Compound	Space group	Method	Remark	Result
Mg₂ZrAu₂Ga₂	C2/m	DFT-PBEsol	doubtful: two programs disagree under PBEsol	n at 193 nm 0.897
ordered Mg₀.₅Cd₀.₅Te	P4/mmm	DFT-PBEsol	doubtful	n at 193 nm 1.214
Mg₂HfZrRh₂Ga₂	P4̄m2	DFT-r2SCAN	-	n at 193 nm 1.281; imaginary refractive index (193 nm) 2.207
CsH2I	Pmmn	PBEsol+D3(BJ)	-	n at 193 nm 2.160; imaginary refractive index (193 nm) 1.185; n_avg (long-wavelength limit, mean over directions) 1.767
Lu4Te3S2O2	C2	B1WC	-	n at 193 nm 2.329; imaginary refractive index (193 nm) 1.740
PdCuSn	P4/nmm	DFT-PBEsol	doubtful: two programs disagree under PBEsol	n at 193 nm 1.095